First-principles data

When the (100) surface of CuC4N2H4Cl2 in C2/m (ending in 2 H over Cl) is calculated with r2SCAN+rVV10, the out-of-plane displacement of outer hydrogen atoms (positive away from the slab centre) is 0.07 Å.
We ran r²SCAN on a (0 0 1) slab of α-Sr2P2O7 (O (out of 3 O) termination above P, O, 2 O (out of 3 O) and Sr) and found that its out-of-plane displacement of outer oxygen atoms (positive away from the slab centre) is -0.07 Å.
When a (1 0 0) slab of TiZr2Mg in P4/mmm, No. 123 (a half-occupied layer of MgTi termination above 2 Zr) is calculated with r²SCAN, the out-of-plane displacement of outer magnesium atoms (positive away from the slab centre) is -0.08 Å and the out-of-plane displacement of outer titanium atoms (positive away from the slab centre) is -0.18 Å.
When a (0 1 0) slab of C-type Lu2Si2O7 (Lu termination above 2 O) is calculated with r²SCAN, the out-of-plane displacement of outer lutetium atoms (positive away from the slab centre) is -0.25 Å.
When a (1 1 0) slab of ZrO2 in Pca21, No. 29 (2 O termination above O) is calculated with r²SCAN, the out-of-plane displacement of outer oxygen atoms (positive away from the slab centre) is -0.04 Å.
We ran r2SCAN+rVV10 on a (0 1 0) slab of VBa2Se4 in P21/m, No. 11 (Se termination above Ba2VSe2) and found that its out-of-plane displacement of outer selenium atoms (positive away from the slab centre) is -0.03 Å.
When a (1 0 0) slab of beta′-ZnAu (a half-occupied layer of Au termination above Zn) is calculated with r²SCAN, the out-of-plane displacement of outer gold atoms (positive away from the slab centre) is -0.14 Å.
When a (0 0 1) slab of NiYSi2 in Cmcm, No. 63 (NiYSi2 termination above NiYSi2) is calculated with r²SCAN, the out-of-plane displacement of outer yttrium atoms (positive away from the slab centre) is -0.03 Å, the out-of-plane displacement of outer nickel atoms (positive away from the slab centre) is -0.01 Å and the out-of-plane displacement of outer silicon atoms (positive away from the slab centre) is 0.04 Å.
When a (0 0 1) slab of NiLa in Cmcm, No. 63 (NiLa termination above NiLa) is calculated with r²SCAN, the out-of-plane displacement of outer lanthanum atoms (positive away from the slab centre) is -0.03 Å and the out-of-plane displacement of outer nickel atoms (positive away from the slab centre) is -0.32 Å.
When a (10-11) slab of rhombohedral perovskite CrLaO3 (a half-occupied layer of LaO termination above O) is calculated with r2SCAN+U, the out-of-plane displacement of outer oxygen atoms (positive away from the slab centre) is -0.23 Å and the out-of-plane displacement of outer lanthanum atoms (positive away from the slab centre) is -0.02 Å.
When a (10-11) slab of AlCu2IrSc4 in R-3m, No. 166 (a half-occupied layer of Al termination above Sc) is calculated with r²SCAN, the out-of-plane displacement of outer aluminum atoms (positive away from the slab centre) is -0.22 Å.
We ran r²SCAN on a (2 1 1) slab of Pd3LaS4 in Pm-3n, No. 223 (a half-occupied layer of S termination above Pd) and found that its out-of-plane displacement of outer sulfur atoms (positive away from the slab centre) is -0.18 Å.
We ran r²SCAN on a (1 1 0) slab of inverse perovskite InTi3C (a half-occupied layer of Ti termination above TiInC) and found that its out-of-plane displacement of outer titanium atoms (positive away from the slab centre) is -0.16 Å.
When the (110) surface of ZnO in F-43m (ending in ZnO over ZnO) is calculated with r²SCAN, the out-of-plane displacement of outer zinc atoms (positive away from the slab centre) is -0.23 Å and the out-of-plane displacement of outer oxygen atoms (positive away from the slab centre) is 0.00 Å.
We ran r2SCAN+U on a (1 1 0) slab of GaFeCaO4 in Cmcm, No. 63 (a half-occupied layer of Ca termination above 2 O) and found that its out-of-plane displacement of outer calcium atoms (positive away from the slab centre) is -0.48 Å.
We ran r²SCAN on the (20-1) surface of FeNi in C2/m (ending in Ni over Fe) and found that its out-of-plane displacement of outer nickel atoms (positive away from the slab centre) is -0.12 Å.